Calculated properties

Crystal; System; Theory; Remark; Harmonic vibrational frequency (intensity-weighted average) [cm⁻¹]
α-cristobalite SiO2(101) with 4.9 single silanols per nm²; band of the umbrella of CH3 bonded to Si (3 modes per cell) at the reacting site before the step O-SiMe3* + AlMe3 → O-AlMe2* + SiMe4 (earlier: SiMe3(NMe2) binds at O-H and loses NMe2 as HNMe2), 1.6 nm² cell; rev-vdW-DF2; such values missed their lab check in r2SCAN+rVV10; 1243